[DFT-r2SCAN] Br2CaCd (R-3m) (remark: doubtful: two programs disagree under PBEsol): lattice constant c = 33.29 Å
[DFT-HSE06] Pt2SSe (P-4m2), -2% uniaxial strain along [110]: computed smallest direct gap = 1.459 eV, energy relative to the unstrained cell = 1.019 meV/atom, uniaxial stress, positive in tension = -0.788 GPa